Computed values

compound & case & method & minimum interatomic distance between N of the adsorbed molecule and Hf of the substrate surface [Å] & minimum interatomic distance between H of the adsorbed molecule and O of the substrate surface [Å] & net Bader charge on the adsorbed molecule [e] \\
\hline
hydroxylated monoclinic HfO2(-111), with 2.3 terminal OH and 2.3 bridging OH per nm² & aniline adsorbed, 1.31 nm² cell & r2SCAN+rVV10 & 2.41 & 1.93 & 0.06 \\